{"formula": "CdHg3STe3", "sg": "Amm2", "case": "+2% biaxial strain in the (001) plane, other dimensions held", "xc": "Stillinger-Weber (force field)", "total energy per atom referenced to zero strain [meV atom⁻¹]": 7.937, "mean in-plane stress σ∥ (positive = tensile) [GPa]": 1.937}
{"formula": "trigonal CrWMo2C2N2", "sg": "No. 164", "xc": "PBEsol+DMFT", "calculated electronic band gap [eV]": 0.00}
{"formula": "tetragonal URh2Ge2", "sg": "No. 139", "xc": "HSE12s", "near-Fermi-level density of states (DOS, window half-width ≈ 0.4 eV) [states/eV per atom]": 0.346, "highest spin moment of any atom [μB]": 2.103}
{"formula": "triclinic IBr3", "sg": "No. 2", "case": "pressure: 1 GPa", "xc": "HSE06+D3", "longest I–neighbour distance in the first coordination sphere [Å]": 2.887, "volume strain εV [%]": -12.20}
{"formula": "infinite-layer LaNiO2", "case": "uniaxial strain ε = +1.6% along [001]", "xc": "DFT-LDA", "magnetic moment per atom [μ_B/atom]": 0.03}
{"formula": "1T-NbTe2", "xc": "r²SCAN+rVV10", "near-Fermi-level density of states (DOS, window half-width ≈ 0.2 eV) [states/eV per atom]": 0.632, "Fermi velocity averaged over the Fermi surface [10⁵ m/s]": 4.531}
{"formula": "trigonal ZnO", "sg": "No. 156", "case": "+3.6% biaxial strain parallel to (0001), zero out-of-plane strain", "xc": "PET-OMAD-S (machine-learned potential)", "total energy per atom referenced to zero strain [meV atom⁻¹]": 28.91, "mean in-plane stress σ∥ (positive = tensile) [GPa]": 10.14}
{"formula": "tetragonal YBiO4", "sg": "No. 141", "xc": "r2SCAN meta-GGA", "ρ_calc [g cm⁻³]": 6.425, "average nearest-neighbor distance ⟨dNN⟩ [Å]": 2.047, "unit-cell edge length a [Å]": 7.312, "c lattice constant [Å]": 6.996, "average of the 4 shortest interatomic distances from the Bi site [Å]": 1.998}
{"formula": "cubic Ta6PdPt", "sg": "No. 200", "xc": "OFR2", "atomic volume [Å³/atom]": 17.0}
{"formula": "Cd5Se3Te2", "sg": "R-3m", "xc": "DFT (PBEsol)", "atomic volume [Å³/atom]": 24.3}
{"formula": "trigonal ordered CaZn2S2.5Te0.5", "sg": "No. 143", "xc": "PET-OMAD-S (machine-learned potential)", "G_VRH [GPa]": 13.89, "isotropic Young's modulus in the Voigt–Reuss–Hill (VRH) scheme [GPa]": 38.35, "second-order elastic constant C11 [GPa]": 75.62, "second-order elastic constant C12 [GPa]": 46.90, "second-order elastic constant C13 [GPa]": 39.59, "second-order elastic constant C33 [GPa]": 76.54}
{"formula": "monoclinic ordered Rh5Sn0.5Ge2.5", "sg": "No. 6", "case": "+3% (001) biaxial strain", "xc": "DFT (PBEsol)", "atomic volume [Å³/atom]": 14.5}